Simulation summary

Sc2Sn [I4/mmm] was studied in GGA-PBEsol (remark: without LO-TO splitting), where its highest zone-center phonon equals 213 cm-1.
Within r²SCAN, orthorhombic Li₃ClI₂ [Imm2] (ε_biax = +0.75% in the (001) plane) (remark: without LO-TO splitting) is found to have a highest zone-center phonon of 352 cm-1.
Within HSE, PtAgZn2 [Fm-3m] (remark: without LO-TO splitting) is found to have a highest zone-center phonon of 167 cm-1.
cubic MgTiIrIn [F4̄3m] was studied in r²SCAN (remark: without LO-TO splitting), where its highest zone-center phonon equals 312 cm-1.
Within r²SCAN, tetragonal FeNi₃ [I4/mmm] (remark: without LO-TO splitting) is found to have a highest zone-center phonon of 288 cm-1.
Within r²SCAN, trigonal CsRb₃K₂As₂ [P3m1] (remark: without LO-TO splitting) is found to have a highest zone-center phonon of 127 cm-1.
Within GGA-PBEsol, rhombohedral BaGeO₃ (barium germanate) [R3̄] (+1% equibiaxial strain in (112̄0), other strain components zero) (remark: without LO-TO splitting) is found to have a highest zone-center phonon of 658 cm-1.
monoclinic Ba₄PtP [P2/m] (+1% equibiaxial strain in (010), other strain components zero) was studied in r²SCAN (remark: without LO-TO splitting), where its highest zone-center phonon equals 206 cm-1.